When Cu₂HgSiSe₄ (I-4, tetragonal) is calculated with GGA-PBE, the formation energy per atom is -0.26 eV atom⁻¹.
When Pt2GaBi (Pmmn) is calculated with rev-vdW-DF2, the lowest optical phonon frequency at Γ (imaginary shown as negative) is -73.84 cm⁻¹.